First-principles data

Crystal & Space group & System & Functional & Remark & Result \\
\hline
Ga2AlP3 & P3m1 & (11-20) surface, 7.8 Å film & HSE06@PBE & - & computed band gap 2.0 eV \\
Hf3Sb2S3 & P-62m & (10-11) surface, 10.0 Å film & LDA & - & work function 5.3 eV \\
AsSbSTe2 & - & sheet, under +1.6% of biaxial strain in its plane & LDA & doubtful & electron affinity 5.2 eV \\
AuCu$_{4}$ & R$\bar{3}$m & - & LDA & - & lattice constant a 2.644 Å; lattice constant c 30.58 Å; density 12.14 g/cm³; mean distance to the nearest neighbour 2.489 Å; shortest distance between two atoms 2.451 Å \\